compound; method; remark; fragmentation energy at 0 K [eV]
gas-phase dissociation Ta(SiMe3)Cl4⁺ (rearranged) → Ta(SiMe3)Cl3 + Cl⁺; ωB97M-V//ωB97X-D3(BJ); not checked against measurements; 9.77